r2SCAN run on Hf5Sn3 on GaN(000-1) finished: specific interfacial energy = -0.42 J/m2
r2SCAN+rVV10 run on film of Bi2O2Te(101) [I4/mmm] on CdF2(111) [Fm-3m] finished: work per unit area to separate the interface into two free surfaces = 0.40 J/m2, minimum atom–atom distance between film and substrate = 2.73 Å, interface dipole = -0.84 eV